Computed values

r2SCAN+U gives BaCr(PO$_{4}$)$_{2}$ in P$\bar{3}$ a mean Bader charge (Ba) of 1.71 e, a mean Bader charge (Cr) of 2.20 e, a mean Bader charge (P) of 3.88 e and a mean Bader charge (O) of -1.46 e.
DFT-r2SCAN gives Ca$_{6}$Au$_{5}$In intermetallic in Cmmm a nearest neighbours (Ca–Au) of 3.06 Å and a nearest neighbours (Ca–In) of 3.20 Å.
DFT-r2SCAN gives ZrMnSb2 in P-3m1 a permittivity at 633 nm (ε1) of 5.2 and a permittivity at 633 nm (ε2) of 16.
DFT-HSE06 predicts that Mn$_{3}$O$_{2}$(BO$_{3}$) in Pbam has a computed band gap of 1.82 eV.
DFT-r2SCAN predicts that Cu$_{2}$SiS$_{3}$ in Fdd2 has an elastic constant (C11) of 144 GPa, an elastic constant (C12) of 42.2 GPa, an elastic constant (C13) of 72.6 GPa, an elastic constant (C22) of 155 GPa, an elastic constant (C23) of 71.7 GPa and an elastic constant (C33) of 123 GPa.
r2SCAN+U gives CuFeO(PO4) in Pnma a field gradient Vzz (P) of -1.32 ×10²¹ V/m² and a field gradient's asymmetry (P) of 0.94.
DFT-r2SCAN predicts that C14 Laves phase NbFe$_{2}$ in P6$_{3}$/mmc has a site moments (Nb) of -0.28 μB.
DFT-r2SCAN predicts that Cu2PdAsSe4 in I-4 has an interband ε2 (0.5 eV) of 36, an interband ε2 (0.75 eV) of 22, an interband ε2 (1 eV) of 19, an interband ε2 (1.25 eV) of 13, an interband ε2 (1.5 eV) of 8.2 and an interband ε2 (2 eV) of 7.5.
DFT-r2SCAN predicts that the magnesium nickel silicide Mg$_{2}$Ni$_{5}$Si$_{4}$ in Fmmm has a formation energy of -0.39 eV/atom.
r2SCAN+rVV10 predicts that the mercury tin chloride Hg$_{2}$SnCl$_{6}$ in C2/c has an electrons per atom (filled shells, Hg 5d) of 9.9, a band centre from the valence band top (filled shells, Hg 5d) of -6.27 eV, an electrons per atom (filled shells, Sn 5s) of 1.9, a band centre from the valence band top (filled shells, Sn 5s) of -4.26 eV, an electrons per atom (filled shells, Sn 5p) of 1.4 and an electrons per atom (filled shells, Cl 3p) of 5.5.
DFT-HSE06 predicts that the zinc tin antimonide Zn$_{3}$SnSb$_{3}$ in R$\bar{3}$ has a computed band gap with spin-orbit coupling of 0.00 eV.
DFT-r2SCAN predicts that Zr$_{2}$Sn$_{3}$ intermetallic in C2/m has a volume of 23.1 Å³/atom.
DFT-r2SCAN predicts that HoZn$_{2}$ intermetallic in Imma has a states at the Fermi level per eV per atom of its element (Ho 5d) of 1.00 and a states at the Fermi level per eV per atom of its element (Zn 3d) of 0.012.
DFT-r2SCAN predicts that TaNb2Ga in P4/mmm has a states at Fermi level with spin-orbit coupling of 0.42 per eV per atom.
r2SCAN+rVV10 gives the rubidium cerium neptunium sulfide Rb$_{2}$CeNpS$_{6}$ in Fm$\bar{3}$m a mean electron effective mass of 4.30 m_e.
DFT-r2SCAN gives LaMg$_{2}$GaSn intermetallic in I4mm a colour CIELAB (L*) of 77, a colour CIELAB (a*) of 0.00, a colour CIELAB (b*) of -1 and a colour CIELAB (C*) of 1.